Relaxed structures from a DFT study of these cases:
- an O vacancy with added 2 H near the interface of amorphous HfO2 on amorphous SiO2
- an O vacancy near the interface of amorphous HfO2 on amorphous SiO2

They can include metastable forms and reference structures, such as a clean host or a free molecule. Learned potentials proposed many of the starting structures, and made any amorphous part.

A periodic cell (H2Hf40O149Si35, charge +4), relaxed in r2SCAN:
226
Lattice="11 0 0 0 11 0 0 0 24.3671" pbc="T T T"
O 6.953 3.694 0.046
Hf 7.973 7.381 0.023
Si 7.936 2.393 0.102
Hf 3.207 10.762 0.188
O 0.697 8.662 0.433
O 1.114 3.289 0.543
O 7.001 1.266 0.905
Hf 4.288 7.608 0.862
O 9.261 2.836 0.986
Hf 10.575 4.683 1.065
O 6.201 8.05 1.198
Hf 10.741 10.295 1.18
O 1.522 0.265 1.267
O 8.997 8.727 1.333
O 8.678 5.854 1.361
Hf 7.238 10.091 1.425
O 3.931 0.875 1.817
O 9.051 0.172 1.943
O 3.277 9.23 1.905
Hf 2.207 2.136 1.984
O 0.638 5.931 2.254
O 4.209 3.367 2.43
O 3.441 6.705 2.485
Hf 5.666 1.95 2.556
O 0.224 1.714 2.932
O 7.364 3.043 2.914
O 0.197 9.149 2.909
O 5.78 10.782 2.868
Hf 9.245 1.951 2.989
Hf 7.854 5.012 3.023
O 9.789 4.204 3.154
Hf 1.661 7.705 3.163
Hf 9.342 8.318 3.339
O 7.554 9.198 3.272
O 1.754 3.638 3.395
Hf 3.681 10.477 3.455
Hf 3.922 5.027 3.587
O 5.922 5.502 3.563
O 2.565 1.065 3.872
O 8.292 6.682 4.2
O 8.166 0.667 4.301
Hf 0.388 5.057 4.25
O 10.922 7.155 4.366
O 2.709 8.798 4.531
O 5.46 1.667 4.556
O 2.188 6.023 4.636
Hf 6.653 10.191 4.753
Hf 1.127 2.089 4.865
O 9.98 2.415 5.135
O 4.646 10.24 5.214
O 9.307 9.128 5.267
O 3.952 3.913 5.365
O 7.513 4.444 5.436
O 6.141 8.27 5.406
O 0.288 0.264 5.515
Hf 6.54 6.293 5.506
O 4.469 6.37 5.567
O 1.267 3.886 5.855
O 10.151 5.33 5.892
Hf 9.235 0.449 5.966
Hf 9.845 7.351 6.146
Hf 4.153 8.406 6.096
Hf 4.544 2.163 6.189
Hf 9.003 3.724 6.447
O 2.526 1.604 6.488
Hf 2.774 5.206 6.542
O 7.334 10.69 6.637
O 8.052 6.814 6.965
Hf 0.866 10.183 7.023
O 0.436 8.174 7.085
O 8.47 1.885 7.155
O 2.743 9.545 7.419
O 4.862 0.613 7.583
O 6.022 2.805 7.601
O 3.37 6.918 7.683
O 9.902 10.469 7.708
O 1.224 5.695 7.941
O 5.121 8.82 7.912
O 3.472 3.763 8.009
Hf 6.876 0.898 8.13
O 5.867 5.781 8.085
Hf 2.027 2.195 8.334
O 9.092 4.448 8.345
O 0.32 3.077 8.438
O 1.076 0.418 8.573
Hf 1.702 7.635 8.659
Hf 7.898 6.113 8.862
Hf 4.071 10.321 8.932
Hf 5.286 4.019 9.044
O 9.845 6.724 9.241
Hf 10.985 4.803 9.284
Hf 4.932 7.355 9.264
O 6.122 10.522 9.588
O 8.356 1.212 9.673
O 3.324 1.359 9.656
O 6.964 7.687 9.691
O 3.243 8.483 9.735
O 0.44 9.107 9.694
Hf 10.26 10.884 9.669
O 7.079 4.581 10.007
O 4.24 5.518 10.363
O 1.113 6.587 10.361
O 5.637 2.559 10.482
Hf 8.066 2.941 10.674
O 9.113 9.432 10.712
O 1.455 4.105 10.81
Hf 10.4 7.771 10.865
O 10.975 1.163 10.964
O 9.839 3.809 10.967
Hf 7.092 9.37 10.955
H 4.655 5.574 11.239
O 5.18 8.287 11.263
O 4.012 10.568 11.299
Hf 4.168 1.54 11.438
O 8.873 6.694 11.691
Hf 0.333 2.783 11.955
Hf 1.881 5.683 12.078
Si 4.212 9.209 12.186
O 7.091 10.945 12.169
O 2.507 2.117 12.407
O 7.843 2.441 12.539
O 0.475 7.107 12.656
O 2.833 8.647 12.826
O 7.212 8.179 12.919
Si 7.064 1.184 13.173
O 5.411 1.626 13.243
O 3.478 5.96 13.2
Si 8.322 6.979 13.161
O 0.883 4.468 13.384
O 5.133 9.622 13.481
O 0.377 1.889 13.754
O 2.175 10.905 13.795
Si 1.912 1.477 13.854
O 7.712 5.719 13.949
H 5.089 1.862 14.135
O 9.436 7.73 14.077
Si 0.011 7.463 14.212
Si 6.196 8.618 14.178
Si 2.25 9.363 14.201
O 5.458 7.242 14.536
Si 4.361 6.032 14.566
O 0.789 8.808 14.577
O 7.509 0.873 14.664
O 9.633 4.191 14.739
O 5.038 4.561 14.706
Si 0.19 4.617 14.9
O 2.833 2.143 14.969
O 0.361 6.221 15.159
O 7.174 9.33 15.234
Si 8.268 4.901 15.26
O 3.23 9.122 15.434
O 7.189 3.844 15.843
Si 7.819 10.746 15.782
O 3.555 6.278 15.95
O 0.812 3.844 16.14
Si 5.585 3.83 16.066
O 9.393 10.827 16.144
O 5.045 2.291 16.152
Si 3.495 1.853 16.427
O 8.633 5.972 16.41
O 3.274 0.33 16.812
O 0.478 1.294 16.897
Si 3.475 9.746 16.909
O 7.063 0.079 17.15
Si 1.061 2.767 17.338
O 4.997 9.539 17.31
Si 10.124 0.539 17.427
O 4.935 4.562 17.355
Si 4.26 6.052 17.414
O 2.673 2.719 17.505
O 5.548 6.992 17.644
Si 8.954 5.785 17.994
O 2.523 8.997 17.951
Si 6.234 10.12 18.14
O 9.256 1.692 18.182
O 9.036 4.219 18.291
O 10.281 6.602 18.389
O 3.169 6.434 18.534
O 7.067 8.829 18.643
O 10.368 10.413 18.556
O 0.368 3.175 18.733
O 7.77 6.321 18.906
Si 6.539 7.317 18.882
Si 9.771 2.995 19.009
Si 2.633 7.873 19.115
O 5.844 0.029 19.406
O 1.195 7.689 19.736
Si 10.669 7.239 19.826
Si 9.813 10.145 20.062
O 9.8 8.544 20.246
O 5.842 7.069 20.307
O 3.634 8.434 20.273
O 8.331 10.729 20.341
Si 6.887 0.415 20.579
O 9.482 2.905 20.598
O 7.04 2.012 20.677
O 10.465 6.125 20.998
O 10.827 10.901 21.086
Si 4.619 7.56 21.22
Si 8.156 2.819 21.522
O 3.754 6.315 21.77
O 7.605 4.282 21.914
O 6.211 10.912 21.953
O 5.294 8.451 22.415
Si 0.346 0.34 22.534
O 0.899 1.879 22.544
Si 10.625 6.573 22.548
O 0.987 7.514 22.501
O 5.057 4.228 22.689
O 2.462 4.133 22.769
Si 3.741 5.149 22.899
O 1.655 10.298 22.898
O 8.395 2.034 22.951
O 9.363 7.424 23.046
Si 6.04 9.751 23.02
Si 6.561 4.621 23.11
Si 1.532 8.673 23.44
Si 1.853 2.814 23.47
O 6.686 6.153 23.54
O 10.762 5.358 23.624
O 10.341 0.029 23.734
O 3.108 8.644 23.842
O 7.447 9.39 23.758
O 2.974 1.816 24.116
O 3.825 5.913 24.323
O 5.19 10.308 24.309

A periodic cell (H2Hf40O149Si35, charge +4), relaxed in r2SCAN:
226
Lattice="11 0 0 0 11 0 0 0 24.3671" pbc="T T T"
Si 7.941 2.295 0.234
O 7.042 3.697 0.31
Hf 3.221 10.695 0.258
O 0.646 8.599 0.437
O 1.133 3.251 0.549
Hf 4.278 7.544 0.885
O 6.983 1.187 0.999
O 9.278 2.738 1.074
Hf 10.616 4.65 1.067
O 8.771 5.752 1.12
O 6.188 8.055 1.224
O 1.513 0.171 1.349
Hf 10.738 10.207 1.274
O 8.951 8.609 1.419
Hf 7.212 10.008 1.523
O 3.934 0.787 1.882
O 3.363 9.19 1.938
O 9.032 0.066 2.047
Hf 2.197 2.072 2.022
O 0.513 5.934 2.34
O 4.12 3.239 2.44
O 3.344 6.619 2.467
Hf 7.731 4.854 2.596
Hf 5.605 1.854 2.687
O 0.182 1.67 2.97
O 7.337 2.902 3.01
O 0.144 8.997 2.982
O 5.785 10.715 2.994
Hf 9.207 1.847 3.076
O 9.667 4.17 3.14
O 5.818 5.334 3.324
Hf 1.627 7.584 3.269
O 1.696 3.632 3.362
O 7.537 9.124 3.368
Hf 9.29 8.183 3.464
Hf 3.683 10.404 3.539
Hf 3.769 4.909 3.568
O 8.135 6.452 3.844
O 2.522 1.006 3.9
Hf 0.209 5 4.315
O 8.15 0.552 4.455
O 2.752 8.698 4.544
O 2.08 5.952 4.625
O 10.816 7.069 4.59
O 5.305 1.607 4.66
Hf 1.046 2.026 4.88
Hf 6.665 10.071 4.903
O 9.833 2.36 5.173
Hf 6.513 6.187 5.178
O 3.745 3.785 5.348
O 4.64 10.141 5.319
O 9.109 8.914 5.433
O 0.162 0.187 5.462
O 7.09 4.304 5.548
O 4.437 6.222 5.479
O 6.106 8.163 5.455
O 1.109 3.853 5.808
O 9.899 5.204 5.973
Hf 9.196 0.399 6.131
Hf 4.162 8.239 6.13
Hf 4.276 2.059 6.264
Hf 8.689 3.647 6.322
Hf 9.877 7.312 6.431
O 2.301 1.365 6.476
Hf 2.657 5.089 6.536
O 7.358 10.576 6.833
O 7.876 6.644 6.866
O 0.297 8.616 7.119
Hf 1.212 10.648 7.067
O 8.276 1.876 7.233
O 2.703 9.334 7.35
O 0.863 6.004 7.486
O 5.754 2.773 7.596
O 4.717 0.537 7.69
O 3.237 6.785 7.676
O 10.392 0.033 7.92
O 3.218 3.69 8.04
O 4.983 8.655 8.033
Hf 6.697 0.903 8.234
O 0.457 3.14 8.325
O 8.819 4.247 8.347
O 5.589 5.669 8.328
Hf 1.566 7.748 8.439
Hf 10.776 4.867 8.835
Hf 7.591 6.08 8.777
O 2.103 0.33 8.898
O 9.623 6.802 8.914
Hf 3.909 10.164 8.948
Hf 5.099 3.808 9.183
Hf 1.975 2.329 9.277
Hf 4.654 7.169 9.43
O 8.515 0.993 9.615
O 6.817 7.652 9.719
O 5.976 10.517 9.693
O 3.013 8.384 9.777
O 0.348 9.068 9.783
Hf 10.22 10.888 9.852
O 6.322 2.215 10.062
O 3.879 2.346 10.125
Hf 8.299 3.028 10.103
O 6.964 4.548 10.088
O 0.911 6.285 10.055
O 3.732 5.548 10.494
O 0.268 1.435 10.572
O 9.937 4.119 10.65
Hf 10.303 7.619 10.707
O 9.02 9.365 10.766
O 1.56 3.698 10.877
Hf 7.005 9.288 10.9
O 3.878 10.623 11.238
O 5.054 8.323 11.293
Hf 4.987 1.353 11.478
Hf 2.05 5.485 11.599
O 8.737 6.638 11.569
O 6.952 0.209 12.012
Hf 10.949 2.867 12.021
O 8.844 2.204 12.116
Si 4.161 9.331 12.187
O 0.575 7.094 12.372
O 3.617 1.963 12.738
Si 7.669 1.362 12.9
O 6.336 2.392 12.897
O 7.164 8.216 12.87
O 2.912 8.632 12.966
Si 8.281 6.993 13.052
O 0.84 4.418 13.231
H 3.149 7.184 13.195
O 0.908 1.752 13.271
O 3.312 6.197 13.37
O 5.168 9.775 13.423
H 6.118 3.096 13.524
Si 2.425 1.516 13.731
O 9.493 7.745 13.815
O 7.67 5.804 13.948
Si 0.082 7.481 13.904
O 2.505 10.918 13.885
Si 6.202 8.739 14.143
Si 2.249 9.423 14.298
O 8.058 0.896 14.368
O 0.747 8.874 14.354
O 9.619 4.226 14.545
O 5.393 7.403 14.561
Si 0.2 4.682 14.743
O 4.985 4.665 14.735
Si 4.344 6.153 14.69
O 0.391 6.285 14.931
O 2.695 2.256 15.116
O 7.271 9.461 15.099
Si 8.272 4.907 15.187
Si 7.996 10.853 15.623
O 7.155 3.832 15.69
O 3.02 9.116 15.651
Si 5.569 3.906 16.103
O 0.695 3.955 16.073
O 3.552 6.358 16.072
O 9.491 10.8 16.219
O 4.959 2.429 16.323
O 8.682 5.867 16.401
Si 3.402 1.981 16.538
O 7.095 0.353 16.851
O 0.425 1.429 16.931
O 3.179 0.453 16.959
O 5.09 9.807 17.035
Si 3.497 9.881 17.007
Si 0.957 2.931 17.324
O 5.116 4.766 17.395
Si 10.147 0.593 17.499
Si 4.315 6.189 17.514
O 2.563 2.902 17.57
O 5.492 7.273 17.644
Si 6.325 10.376 17.886
Si 8.879 5.771 18.018
O 9.2 1.709 18.224
O 2.831 9.123 18.237
O 10.26 6.488 18.407
O 7.175 9.072 18.36
O 8.751 4.236 18.466
O 10.458 10.497 18.636
O 0.192 3.364 18.68
O 3.263 6.487 18.69
O 7.723 6.531 18.795
Si 6.579 7.624 18.79
Si 9.639 3.037 19.062
O 5.948 0.199 19.213
Si 2.686 7.908 19.293
O 1.155 7.736 19.623
Si 10.663 7.211 19.8
Si 9.829 10.128 20.093
O 9.765 8.515 20.177
O 5.926 7.533 20.255
O 8.348 10.737 20.324
Si 6.88 0.374 20.53
O 3.496 8.336 20.632
O 9.413 2.867 20.663
O 6.981 1.955 20.824
O 10.52 6.108 20.99
O 10.797 10.807 21.2
Si 4.715 7.523 21.323
Si 8.116 2.762 21.636
O 4.119 6.069 21.707
O 6.136 10.649 21.764
O 7.6 4.224 22.094
Si 10.683 6.538 22.547
O 1.022 7.51 22.48
Si 0.337 0.292 22.627
O 0.895 1.829 22.579
O 5.333 8.29 22.63
O 2.529 4.032 22.743
Si 3.822 5.025 22.927
O 5.105 4.029 22.975
O 9.385 7.368 23.008
Si 6.05 9.699 23.038
O 1.655 10.267 22.964
O 8.333 1.97 23.062
Si 6.585 4.552 23.318
Si 1.876 2.753 23.492
Si 1.528 8.643 23.475
O 10.878 5.338 23.623
O 6.649 6.092 23.703
O 10.345 0.008 23.845
O 7.471 9.412 23.788
O 3.095 8.604 23.904
O 2.96 1.742 24.178
O 3.759 5.893 24.284
O 5.191 10.354 24.257
Hf 8.01 7.398 24.357

A periodic cell (H2Hf40O149Si35, charge +4), relaxed in r2SCAN:
226
Lattice="11 0 0 0 11 0 0 0 24.3671" pbc="T T T"
Si 7.962 2.321 0.21
O 7.073 3.734 0.273
Hf 3.227 10.689 0.286
O 0.695 8.599 0.433
O 1.167 3.242 0.549
Hf 4.323 7.559 0.875
O 6.992 1.221 0.979
Hf 10.652 4.663 1.033
O 9.3 2.759 1.056
O 8.811 5.78 1.093
O 6.234 8.045 1.221
Hf 10.74 10.205 1.231
O 1.515 0.191 1.368
O 8.998 8.645 1.387
Hf 7.24 10.026 1.502
O 3.939 0.785 1.919
O 9.063 0.113 2.006
Hf 2.222 2.085 2.036
O 3.35 9.193 1.96
O 0.543 5.97 2.293
O 4.167 3.24 2.403
O 3.396 6.64 2.449
Hf 7.772 4.869 2.558
Hf 5.65 1.863 2.684
O 0.238 1.715 3.013
O 7.38 2.921 3.008
O 0.167 9.035 2.96
O 5.827 10.736 2.994
Hf 9.249 1.876 3.073
O 9.71 4.183 3.092
Hf 1.677 7.642 3.215
O 1.76 3.674 3.335
O 5.872 5.302 3.346
O 7.582 9.126 3.33
Hf 9.335 8.183 3.438
Hf 3.803 4.912 3.515
Hf 3.712 10.421 3.564
O 8.168 6.441 3.833
O 2.602 1.053 4.019
Hf 0.228 5.047 4.255
O 8.222 0.548 4.423
O 2.779 8.726 4.54
O 2.11 5.998 4.569
O 10.873 7.109 4.554
O 5.388 1.662 4.677
Hf 1.083 2.084 4.907
Hf 6.734 10.052 4.884
O 9.879 2.387 5.194
Hf 6.555 6.165 5.186
O 3.771 3.821 5.29
O 4.713 10.146 5.304
O 4.47 6.242 5.446
O 6.166 8.149 5.438
O 9.14 8.897 5.402
O 0.259 0.234 5.506
O 7.145 4.328 5.716
O 1.127 3.92 5.773
O 9.915 5.258 5.866
Hf 9.249 0.448 6.114
Hf 4.208 8.252 6.112
Hf 4.369 2.157 6.26
Hf 8.791 3.693 6.437
Hf 2.666 5.197 6.438
Hf 9.914 7.304 6.41
O 2.303 1.552 6.689
O 7.406 10.588 6.796
O 7.949 6.684 6.917
O 0.354 8.599 7.111
Hf 1.213 10.621 7.126
O 8.306 1.874 7.203
O 2.766 9.384 7.331
O 0.889 5.925 7.584
O 3.244 6.839 7.603
O 4.734 0.582 7.668
O 5.793 2.782 7.707
O 10.383 0.017 7.926
O 3.307 3.787 7.87
O 5.036 8.652 7.989
Hf 6.748 0.881 8.202
O 0.35 3.065 8.277
O 5.62 5.724 8.279
O 8.917 4.299 8.433
Hf 1.601 7.738 8.458
Hf 2.093 2.37 8.784
Hf 7.668 6.043 8.793
O 2.159 0.345 8.921
Hf 3.988 10.177 8.917
O 9.686 6.752 9.016
Hf 10.882 4.802 9.06
Hf 5.055 3.971 9.161
Hf 4.741 7.226 9.435
O 6.108 10.391 9.54
O 8.482 1.058 9.635
O 3.076 8.422 9.748
O 6.824 7.545 9.796
O 0.384 9.105 9.76
Hf 10.191 10.858 9.871
O 6.87 4.417 10.046
O 3.728 2.649 10.105
O 0.986 6.432 10.094
O 6.153 1.91 10.319
Hf 8.213 2.952 10.402
O 3.809 5.581 10.442
O 1.451 3.944 10.526
H 6.516 1.08 10.722
Hf 10.338 7.662 10.746
O 9.056 9.33 10.73
O 0.206 1.263 10.767
O 9.914 3.95 10.834
Hf 7.043 9.303 10.926
O 5.063 8.432 11.289
O 3.932 10.761 11.309
Hf 2.09 5.583 11.581
O 8.791 6.617 11.584
Hf 4.268 1.686 11.743
Hf 0.261 2.86 11.924
O 7.119 10.994 12.026
Si 4.227 9.434 12.231
O 8.218 2.365 12.276
O 0.628 7.115 12.406
O 2.478 2.163 12.511
O 7.188 8.205 12.887
O 2.919 8.775 12.947
Si 7.207 1.302 13.006
O 5.692 1.932 13.046
O 1.006 4.472 13.148
Si 8.303 6.984 13.059
H 3.167 7.302 13.176
O 3.339 6.315 13.314
O 5.203 9.805 13.489
O 1.838 10.927 13.635
O 0.267 2.005 13.737
O 9.53 7.721 13.821
Si 1.783 1.507 13.882
O 7.66 5.815 13.944
Si 0.103 7.401 13.955
Si 6.245 8.747 14.167
Si 2.151 9.5 14.249
O 9.632 4.233 14.42
O 7.745 0.919 14.462
O 0.811 8.704 14.541
Si 0.216 4.588 14.645
O 5.417 7.426 14.572
O 4.927 4.704 14.658
Si 4.346 6.206 14.659
O 0.4 6.173 14.927
O 2.721 1.92 15.084
Si 8.298 4.871 15.122
O 7.292 9.425 15.17
O 3.103 9.525 15.508
O 7.154 3.845 15.642
Si 7.932 10.872 15.667
O 0.709 3.839 15.964
Si 5.561 3.907 15.971
O 3.541 6.447 16.03
O 4.958 2.428 16.207
O 9.475 10.882 16.151
O 8.77 5.795 16.351
Si 3.449 1.944 16.537
O 0.487 1.374 16.945
O 7.117 0.291 16.983
Si 3.52 9.939 17.02
O 5.097 9.745 17.112
O 3.296 0.513 17.235
Si 0.986 2.905 17.273
O 5.084 4.75 17.279
Si 10.152 0.587 17.465
O 2.596 2.962 17.454
Si 4.293 6.163 17.466
O 5.465 7.233 17.7
Si 8.934 5.748 17.965
Si 6.32 10.315 17.98
O 2.743 9.012 18.055
O 9.251 1.716 18.219
O 10.296 6.501 18.378
O 8.812 4.232 18.472
O 7.16 9.016 18.466
O 0.25 3.366 18.634
O 3.211 6.412 18.631
O 10.411 10.459 18.588
O 7.754 6.488 18.718
Si 6.588 7.543 18.817
Si 9.705 3.037 19.05
Si 2.689 7.865 19.199
O 5.932 0.153 19.296
O 1.184 7.738 19.653
Si 10.684 7.213 19.778
Si 9.836 10.121 20.075
O 9.784 8.508 20.178
O 5.999 7.365 20.305
O 8.364 10.732 20.366
O 3.6 8.35 20.457
Si 6.906 0.399 20.564
O 9.495 2.865 20.657
O 7.045 1.989 20.785
O 10.544 6.106 20.968
O 10.848 10.81 21.149
Si 4.729 7.526 21.28
Si 8.183 2.78 21.61
O 4.04 6.135 21.73
O 6.164 10.768 21.852
O 7.68 4.247 22.067
Si 10.725 6.537 22.518
O 1.073 7.497 22.471
Si 0.38 0.285 22.583
O 0.95 1.82 22.568
O 5.324 8.354 22.566
O 2.575 4.03 22.769
O 5.162 4.079 22.89
Si 3.855 5.044 22.926
O 8.367 1.987 23.045
O 9.448 7.389 22.998
Si 6.054 9.727 23.046
O 1.692 10.26 22.951
Si 6.64 4.587 23.264
Si 1.919 2.742 23.496
Si 1.565 8.637 23.463
O 10.911 5.328 23.586
O 6.702 6.132 23.638
O 7.484 9.419 23.775
O 10.378 10.997 23.795
O 3.128 8.603 23.905
O 2.997 1.731 24.192
O 3.844 5.879 24.308
Hf 8.056 7.42 24.324
O 5.21 10.32 24.316

A periodic cell (H2Hf40O149Si35, charge +4), relaxed in r2SCAN:
226
Lattice="11 0 0 0 11 0 0 0 24.3671" pbc="T T T"
Si 7.919 2.304 0.224
Hf 3.23 10.699 0.241
O 7.037 3.724 0.309
O 0.635 8.613 0.399
O 1.143 3.24 0.527
Hf 4.281 7.546 0.868
O 6.96 1.206 0.997
Hf 10.636 4.649 1.026
O 9.263 2.743 1.052
O 8.8 5.763 1.072
O 6.19 8.053 1.202
Hf 10.738 10.223 1.244
O 1.523 0.176 1.316
O 8.956 8.622 1.378
Hf 7.202 10.008 1.488
O 3.954 0.784 1.868
O 3.352 9.182 1.936
O 9.02 0.073 2.007
Hf 2.214 2.067 2.003
O 0.536 5.933 2.298
O 4.128 3.24 2.454
Hf 7.75 4.843 2.526
O 3.367 6.612 2.46
Hf 5.611 1.859 2.711
O 0.183 1.652 2.947
O 0.151 9.004 2.942
O 7.348 2.908 3.027
O 5.806 10.728 2.996
Hf 9.212 1.842 3.053
O 9.68 4.165 3.083
Hf 1.641 7.605 3.244
O 5.856 5.294 3.332
O 7.54 9.097 3.323
O 1.693 3.613 3.356
Hf 9.304 8.168 3.418
Hf 3.696 10.4 3.53
Hf 3.802 4.927 3.578
O 8.15 6.425 3.8
O 2.517 0.989 3.861
Hf 0.208 5.001 4.252
O 8.184 0.528 4.431
O 10.859 7.085 4.538
O 2.754 8.699 4.536
O 2.085 5.951 4.612
O 5.297 1.636 4.694
Hf 1.061 2.029 4.852
Hf 6.705 10.028 4.877
O 9.846 2.355 5.156
Hf 6.548 6.166 5.16
O 4.683 10.106 5.283
O 3.729 3.808 5.374
O 4.465 6.227 5.409
O 9.133 8.893 5.38
O 0.202 0.188 5.466
O 6.149 8.133 5.463
O 7.09 4.32 5.721
O 1.073 3.858 5.796
O 9.88 5.237 5.845
Hf 9.235 0.406 6.101
Hf 4.182 8.225 6.104
Hf 4.299 2.112 6.306
O 2.345 1.379 6.431
Hf 8.757 3.668 6.357
Hf 9.93 7.307 6.391
Hf 2.582 5.109 6.499
O 7.411 10.547 6.795
O 7.947 6.68 6.88
O 0.318 8.631 7.11
Hf 1.261 10.71 7.088
O 8.269 1.871 7.186
O 2.736 9.39 7.354
O 0.802 5.989 7.524
O 4.76 0.513 7.643
O 3.195 6.816 7.589
O 5.714 2.764 7.767
O 10.445 0.1 7.936
O 5 8.644 7.992
O 3.161 3.708 8.052
Hf 6.728 0.854 8.161
O 5.59 5.744 8.258
O 0.452 3.141 8.385
O 8.91 4.265 8.38
Hf 1.583 7.779 8.434
Hf 7.628 6.049 8.734
O 2.185 0.434 8.928
Hf 3.973 10.177 8.932
Hf 10.884 4.893 9.038
O 9.637 6.769 9.008
Hf 4.937 4.027 9.169
Hf 1.965 2.412 9.375
Hf 4.704 7.228 9.441
O 6.127 10.389 9.549
O 8.595 1.064 9.584
O 6.845 7.568 9.748
O 3.059 8.436 9.757
O 0.402 9.151 9.769
Hf 10.294 10.944 9.874
O 6.855 4.411 9.997
Hf 8.297 3.042 10.114
O 0.973 6.445 10.074
O 6.391 1.88 10.268
O 3.897 2.595 10.347
O 3.77 5.571 10.367
H 6.873 1.082 10.653
O 0.325 1.492 10.722
Hf 10.333 7.693 10.717
O 9.081 9.425 10.723
O 1.403 3.894 10.809
O 9.818 4.182 10.757
Hf 7.068 9.261 10.892
O 5.088 8.396 11.261
O 3.987 10.731 11.276
O 8.782 6.725 11.605
Hf 4.856 1.516 11.712
Hf 2.093 5.651 11.722
O 7.059 0.126 11.95
O 8.727 2.258 12.128
Hf 10.852 2.971 12.085
Si 4.2 9.368 12.195
O 0.561 7.127 12.406
Si 7.556 1.367 12.928
O 7.177 8.248 12.884
O 2.926 8.711 12.916
O 6.17 2.231 13.002
O 3.266 2.285 12.987
Si 8.302 7.043 13.089
O 0.872 4.467 13.218
O 3.3 6.036 13.24
O 5.19 9.822 13.439
H 3.649 3.003 13.532
O 2.177 10.977 13.505
O 0.55 1.92 13.603
Si 2.038 1.501 13.934
O 7.681 5.829 13.938
O 9.502 7.784 13.88
Si 0.086 7.493 13.954
Si 6.185 8.735 14.153
Si 2.222 9.509 14.169
O 8.059 0.834 14.342
O 9.624 4.205 14.44
O 0.784 8.857 14.414
Si 4.253 6.155 14.538
O 5.354 7.393 14.474
O 4.896 4.648 14.673
Si 0.188 4.683 14.73
O 0.372 6.274 14.956
Si 8.268 4.867 15.125
O 7.256 9.425 15.139
O 2.599 1.889 15.34
O 3.02 9.594 15.535
Si 7.994 10.832 15.617
O 7.132 3.839 15.652
O 0.69 3.912 16.031
Si 5.538 3.922 16.005
O 3.502 6.429 15.952
O 9.494 10.806 16.217
O 4.906 2.456 16.307
O 8.777 5.766 16.35
Si 3.419 1.966 16.737
O 7.101 0.353 16.846
O 0.434 1.425 16.987
O 5.082 9.821 17.009
Si 3.495 9.971 17.037
Si 0.938 2.949 17.337
O 5.089 4.812 17.284
O 3.284 0.525 17.412
Si 4.254 6.211 17.393
Si 10.135 0.587 17.509
O 2.541 3 17.611
O 5.396 7.321 17.621
Si 6.317 10.378 17.87
Si 8.864 5.736 17.974
O 2.767 9.011 18.07
O 9.191 1.703 18.237
O 7.146 9.066 18.349
O 10.226 6.473 18.396
O 8.701 4.228 18.501
O 3.186 6.42 18.583
O 7.662 6.516 18.639
O 10.433 10.476 18.633
O 0.153 3.407 18.668
Si 6.532 7.612 18.73
Si 9.614 3.038 19.069
O 5.945 0.203 19.199
Si 2.657 7.851 19.191
O 1.137 7.73 19.596
Si 10.647 7.2 19.777
Si 9.81 10.111 20.091
O 5.953 7.473 20.227
O 9.747 8.498 20.175
O 8.333 10.725 20.336
Si 6.871 0.384 20.516
O 3.52 8.31 20.489
O 9.419 2.857 20.675
O 6.98 1.967 20.797
O 10.53 6.095 20.968
O 10.792 10.795 21.184
Si 4.71 7.516 21.252
Si 8.109 2.763 21.627
O 4.092 6.082 21.678
O 6.113 10.689 21.762
O 7.61 4.231 22.091
O 0.916 1.828 22.548
Si 10.709 6.535 22.517
O 1.047 7.508 22.452
Si 0.348 0.295 22.598
O 5.302 8.312 22.558
O 2.536 4.034 22.725
O 5.111 4.049 22.949
Si 3.821 5.037 22.901
O 1.665 10.271 22.936
O 9.414 7.368 22.981
Si 6.037 9.697 23.004
O 8.296 1.966 23.055
Si 6.587 4.572 23.302
Si 1.532 8.651 23.448
Si 1.891 2.75 23.469
O 10.908 5.334 23.588
O 6.651 6.113 23.678
O 7.464 9.403 23.743
O 10.355 0.031 23.82
O 3.095 8.612 23.896
O 2.98 1.744 24.156
O 3.762 5.901 24.262
Hf 8.031 7.41 24.314
O 5.204 10.33 24.258
